Simulation summary

As<sub>2</sub>Sc<sub>3</sub>Se (No. 71)
functional: phonons alone in r2SCAN, at 300 K
r2SCAN electron mean free path at room temperature, including any spin-orbit correction: 11.6 nm
intrinsic (phonon-limited) resistivity ρ at room temperature: 16.96 μΩ·cm

Zn<sub>4</sub>BeS<sub>5</sub> (zinc beryllium sulfide) (No. 82)
functional: r2SCAN+rVV10
calculated direct gap E<sub>g</sub>^dir: 3.24 eV

orthorhombic dicalcium stannide
functional: HSE06 hybrid DFT
cell volume per atom: 32.3 Å³/atom

CuIn2AsS2 (I-4m2, no. 119)
functional: r2SCAN meta-GGA
density: 5.08 g cm⁻³
energy relative to the most stable decomposition products: 34 meV atom⁻¹
cohesion energy: 3.43 eV/atom
density of states at the Fermi energy: 0.00 per eV per atom